Simulation summary

Pd₁₃Sn₉ in P3₁21, trigonal by r2SCAN meta-GGA -> heat of formation -0.5 eV/atom
Ga₄Al₂O₉ in C2/m, monoclinic by r2SCAN meta-GGA -> heat of formation -2.5 eV/atom
Sr2SiO4 in Pnma by r2SCAN meta-GGA -> heat of formation -3.2 eV/atom [experiment: formation enthalpy -2270.5 kJ/mol (298 K)]
CdBe₄Te₅ in I4̄, tetragonal by r2SCAN+rVV10 -> heat of formation -0.4 eV/atom
LiNi₄O₅ in C2/m, monoclinic by r2SCAN meta-GGA -> heat of formation -1.3 eV/atom
ReTe₂ in P1̄, triclinic by r2SCAN+rVV10 -> heat of formation -0.1 eV/atom
Ag₃TeS in P1̄, triclinic by r2SCAN meta-GGA -> heat of formation 0.0 eV/atom
ThRu₂Si₂ in I4/mmm, tetragonal by r2SCAN meta-GGA -> heat of formation -1.0 eV/atom
Hg₂InSb₅ in Cm, monoclinic by r2SCAN+rVV10 -> heat of formation 0.1 eV/atom
LiMnSiO₄ in Cmcm, orthorhombic by r2SCAN meta-GGA -> heat of formation -2.5 eV/atom
Er₂CuAl in Fm3̄m, cubic by r2SCAN+rVV10 -> heat of formation -0.3 eV/atom
W₃₁Ga in Fm3̄m, cubic by r2SCAN meta-GGA -> heat of formation 0.0 eV/atom
Mg₂Ir in I4/mmm, tetragonal by r2SCAN meta-GGA -> heat of formation -0.4 eV/atom
KCuZnTe2 in Pnma by r2SCAN meta-GGA -> heat of formation -0.6 eV/atom
BiSnO₂Cl in Cmcm, orthorhombic by r2SCAN+rVV10 -> heat of formation -1.4 eV/atom
La4RuAg in F-43m by r2SCAN+rVV10 -> heat of formation -0.2 eV/atom
SnSi7 in P-43m by r2SCAN meta-GGA -> heat of formation 0.1 eV/atom
Co2TcTe4 in C2/m by r2SCAN+rVV10 -> heat of formation 0.0 eV/atom
SrCd11Zn4Se16 in I-42m by r2SCAN+rVV10 -> heat of formation -0.8 eV/atom
FeSi₃₅C₃₆ in P3m1, trigonal by r2SCAN meta-GGA -> heat of formation -0.2 eV/atom
Sc₅Ge₂Sb₂ in Cmce, orthorhombic by r2SCAN meta-GGA -> heat of formation -1.0 eV/atom
CaSnCl₄ in C2/m, monoclinic by HSE06+D3 -> heat of formation -1.9 eV/atom
Ru₂Zn₂B in Cmcm, orthorhombic by r2SCAN meta-GGA -> heat of formation -0.2 eV/atom
Cu₂Al₂Te₃S in C2, monoclinic by HSE06 hybrid DFT -> heat of formation -0.6 eV/atom